| Crystal | Space group | Case | Theory | Remark | Electron band mass [m0] | lab value |
|---|---|---|---|---|---|---|
| Be$_6$TeS$_5$ | Cm, #8 | - | PBEsol | doubtful | 0.35 | - |
| Ga2BAl3As6 | P31m | - | PBEsol | - | 0.08 | - |
| Bi$_2$SeS$_2$ | Pnma, #62 | - | PBE | - | 0.37 | - |
| glaserite-type K$_{1.5}$Na$_{0.5}$SeO$_4$ | P$\bar{3}$m1, #164 | - | r2SCAN | - | 0.56 | - |
| ordered Sc$_{0.5}$In$_{0.5}$N | P3m1, #156 | - | r2SCAN+D3(BJ) | - | 0.22 | - |
| ordered Sn$_{0.5}$Ge$_{0.5}$Se | P2$_1$/m, #11 | sheet, 1-layer-thick film | LDA | - | 0.22 | - |
| Na3LiC2O6 | Cm | - | r2SCAN+D3(BJ) | - | 0.66 | - |
| Mg4H2O5 | P-3m1 | - | revPBE+D3(BJ) | - | 0.40 | - |
| Ga$_2$AlIn$_2$ScN$_6$ | Cm, #8 | - | PBE | - | 0.17 | - |
| PbGe$_3$STe$_3$ | Pm, #6 | - | LDA (VWN) | - | 0.46 | - |
| ordered Mg$_{0.5}$Cd$_{0.25}$Zn$_{0.25}$O | Pm, #6 | - | r2SCAN | - | 0.28 | - |
| ordered KSn$_{0.75}$Si$_{2.25}$P$_3$ | Pm, #6 | - | PBE | - | 0.47 | - |
| Mg4SnGeSi2N8 | P1 | - | LDA | - | 0.31 | - |
| ordered W$_{0.5}$Mo$_{0.5}$S$_{0.5}$Se$_{1.5}$ | Pmn2$_1$, #31 | - | LDA | doubtful | 0.50 | - |
| Zn$_3$MgCd$_2$O$_6$ | Cm, #8 | - | PBE | - | 0.13 | - |
| CuAuNa$_6$O$_4$ | Cmmm, #65 | - | AM05 | - | 1.02 | - |
| Bi$_2$Ag$_2$TeSCl$_4$ | Amm2, #38 | - | LDA | - | 0.32 | - |
| stishovite (SiO2) | P42/mnm | - | vdW-DF2 | - | 0.53 | SiO2 (amorphous): electron mass 0.5 m_e (film, tunnelling effective mass, thermally grown thin oxide, Fowler-Nordheim tunnelling) |
| PbSeO$_3$ | - | sheet | PBEsol | - | 1.06 | - |
| InGaS2 | R3m | sheet, 1 layer | LDA | - | 0.21 | - |
| Sn2SiGeO8 | Pm | - | PBE | - | 0.19 | - |
| BaTeO4 | I41/a | - | revPBE | - | 0.53 | - |
| HgSbSe$_2$S | - | sheet | PBEsol | - | 0.20 | - |
| Mg8S6TeSe | Pm | - | PBEsol | - | 0.23 | - |
| SrCa3Hf2Sn2O12 | P-4 | - | PBEsol | - | 0.39 | - |
| ordered Sc$_{0.6}$In$_{0.4}$N | C2/m, #12 | - | PBEsol | - | 0.47 | - |
| HgCs$_2$TeS | Pmc2$_1$, #26 | - | PBE+D3(BJ) | - | 0.49 | - |
| PbF$_4$ | I4/mmm, #139 | sheet, 1-layer-thick film | r2SCAN+rVV10 | - | 0.97 | - |
| Zn$_6$SeS$_2$Te$_3$ | P31m, #157 | - | vdW-DF-cx | doubtful: the gap is so narrow that the bands may be inverted | 0.08 | - |
| MnLi$_2$Na$_4$Cl$_8$ | I4/mmm, #139 | - | PBE | doubtful | 7.90 | - |
| ordered Cd$_{0.5}$Hg$_{0.5}$GaAlTe$_4$ | C2, #5 | - | PBEsol | doubtful | 0.14 | - |
| Ge2BiSb3Te8 | Pm | - | rev-vdW-DF2 | doubtful: the gap is so narrow that the bands may be inverted | 0.11 | - |